Simulation summary

NiPtAl₄ (Pmmn), superlattice with 2/2 periodicity
functional: SCAN+rVV10
density of states within about 0.4 eV of the Fermi energy: 0.391 states/eV per atom

LaYCo₂Bi₄ (P4mm), superlattice with 1/1 periodicity
functional: r2SCAN meta-GGA
computed E_gap: 0.00 eV

Ga₂SnBi₂ (I4/mmm)
functional: r2SCAN meta-GGA
formation energy: 0.20 eV/atom

BaMgPH (P3m1)
functional: HSE06 hybrid DFT
computed E_gap: 2.61 eV